intermetallic La5Rh3In2 (I213) | DFT-r2SCAN | λ at the reflectance dip: 650 nm | dip reflectivity R_dip: 45 %
Ni3Ga2Al (P4/mmm) | DFT-r2SCAN | ρλ along the worst axis: 8.48 ×10⁻¹⁶ Ω m²
Y5AgZn4 (P4/mmm) | DFT-r2SCAN | volume per atom: 22.9 A^3/atom
intermetallic Ba2Mg15Al2 (R-3m) | DFT-r2SCAN | electric field gradient V_zz at Ba: 0.09 ×10²¹ V/m² | Ba quadrupolar asymmetry parameter η_Q: 0.00 | magnitude of e²qQ/h at the Ba site: 0.497 MHz | highest Ba NQR frequency: 0.249 MHz | electric field gradient V_zz at Al: -1.25 ×10²¹ V/m² | Al quadrupolar asymmetry parameter η_Q: 0.00
NaAuGa3 (I4mm) | DFT-r2SCAN | λ at the reflectance dip: 440 nm | dip reflectivity R_dip: 54 %
intermetallic FeNi2Rh (I-4m2) | DFT-r2SCAN | μ_Fe: 3.19 μB | μ_Rh: 0.75 μB
RbP2IO8 (C2/m) | DFT-HSE06 | theoretical minimum direct band gap: 3.95 eV | theoretical band gap in the presence of spin-orbit coupling: 3.40 eV | theoretical min. direct gap (incl. SOC): 3.61 eV
CsTl2Cu2F7 (I4/mmm) | r²SCAN+U | closest Cu–F contact distance: 1.86 Å | closest Tl–F contact distance: 2.82 Å | closest Cs–F contact distance: 2.97 Å